DFT results

When SrBr2 (Pmn21) is calculated with r2SCAN meta-GGA, the electronic dielectric constant is 3.03, the frequency of the lowest-lying optic mode at the zone centre is 39 cm-1, the ω_max(Γ) with LO–TO splitting is 183 cm-1 and the mean polar phonon frequency is 76 cm-1. When CICl3 (R3m) is calculated with r²SCAN+D4, the calculated density is 2.55 g/cm^3 and the energy above the convex hull of competing phases is 212 meV/atom.